With r²SCAN ΔSCF on r²SCAN+rVV10 geometries, we obtain for a surface Ru atom (bonded to 9 Ru, and to O of the adsorbate; 0.1 Å above the adsorbate-free surface's top heavy atom; one of 3 alike) beside intact adsorbed Hf(OiPr)4 on Ru(0001) (clean surface) (surface concentration Γ = 0.63 nm⁻²) (remark: its lab check passed, but had no case like this) a core-level Ru 3d5/2 binding energy (from the Fermi level, calibrated to one measured line) of 279.84 eV, a core-level Ru 3d5/2 binding-energy shift (relative to the substrate's own line) of -0.16 eV, an initial-state part of the Ru 3d5/2 shift (relative to the substrate's own line) of -0.08 eV and a final-state (screening) part of the Ru 3d5/2 shift (relative to the substrate's own line) of -0.08 eV.

Calculations on a Ru atom (in a molecule with no bond to the surface; bonded to 10 C) of intact adsorbed RuCp2 on a-InGaZnO4 with OH coverage of 6.9 nm⁻² (surface concentration Γ = 0.86 nm⁻²) with HSE06 ΔSCF on r²SCAN+rVV10 geometries (remark: its lab check passed, but had no case like this; one small patch, and a learned potential made the glass; the surface is metastable, as it has a lower form; its calibration, in a metal, may not carry over; less sure for a transition metal in a compound) yield a core-level Ru 3d5/2 binding energy (from the vacuum level of the adsorbate-free surface, calibrated to one measured line) of 285.39 eV.